With MACE-MPA-0 (machine-learned potential), we obtain for SnBi$_5$ (P$\bar{6}$2m) (remark: without LO-TO splitting) a top zone-centre optical mode of 62 1/cm.

With PBEsol, we obtain for Mg2WB6 (P6/mmm) (-1% biaxial strain in the (0001) plane) a cell parameter a of 2.982 Å, a lattice parameter c of 10.51 Å, a crystallographic density D$_x$ of 6.104 g/cm³, an average nearest-neighbor distance ⟨d$_{NN}$⟩ of 1.955 Å, a distance from magnesium to the closest atom in its first coordination shell of 2.431 Å and a d$_{max}$ from Mg to its first coordination shell of 2.529 Å.

Calculations on MnFe$_4$O$_7$ (C2/c) with PBE+U yield a net magnetic moment μ of 0.00 μB per atom.

Calculations on TiVO$_4$ (Cmmm) (+1.5% uniaxial deformation along [001]) with optB88-vdW yield a calculated electronic band gap of 0.00 eV.

Calculations on ZrNiGe (F-43m) (on the lattice of TiNiGe) with MACE-MPA-0 (machine-learned potential) yield a G$_H$ of 91.71 GPa, an E$_{VRH}$ of 245.7 GPa, an elastic stiffness coefficient c$_{11}$ of 386.7 GPa, an elastic stiffness coefficient c$_{12}$ of 189.1 GPa and an elastic stiffness coefficient c$_{44}$ of 87.27 GPa.

With r2SCAN, we obtain for IrMoO5 (Amm2) (-0.8% biaxial strain in the (001) plane) a volume of 12.9 Å³ per atom.

With PET-MAD-S 1.6 (machine-learned potential), we obtain for HfSiC2 (P63mc) a minimum optical phonon frequency ω$_{min}$ at the Γ point (imaginary modes negative) of 63.40 1/cm.

Calculations on Fe3Rh2Ge (Fd-3m) with PBE yield a volume of 14.4 Å³ per atom.

Calculations on VSnS$_4$ (Cmmm) (pressurized to 3 GPa) with PBEsol yield a cell parameter a of 7.928 Å, a lattice constant b of 7.967 Å, a lattice parameter c of 3.710 Å, a crystallographic density D$_x$ of 4.222 g/cm³, an average nearest-neighbor distance ⟨d$_{NN}$⟩ of 2.350 Å and a distance from vanadium to the closest atom in its first coordination shell of 2.308 Å.

Calculations on Rb$_3$CsCl$_3$I (Pm$\bar{3}$m) (-1% uniaxial deformation along [110]) with SevenNet-l3i5 (machine-learned potential) yield a volume of 43.6 Å³ per atom.

Calculations on Zr$_4$Cu$_4$HgGe (Cmmm) (-0.5% (010) biaxial strain) with SevenNet-0 (machine-learned potential) yield a volume of 17.3 Å³ per atom.

Calculations on Zr$_3$V$_3$C$_4$ (P3m1) with optB88-vdW yield a spin polarisation of the electronic states near the Fermi level of 19.11 % and a maximum local spin moment of 0.860 Bohr magnetons.

Calculations on GeSiS$_2$Se$_2$ (C2) with PBEsol yield a bulk modulus K of 23 GPa.

With PBE, we obtain for Ti2SiGe (Pmmm) (remark: without LO-TO splitting) a top zone-centre optical mode of 354 1/cm.

Calculations on In$_2$Ga$_2$AlN$_5$ (Imm2) with HSE06@PBE yield a calculated electronic band gap of 2.00 eV.

Experimentally, CuCl2 (C2/m) has a formation enthalpy of -220 kJ/mol (298 K). With PBE+D4, we obtain for CuCl$_2$ (Fm$\bar{3}$m) a formation energy of -0.13 eV atom⁻¹.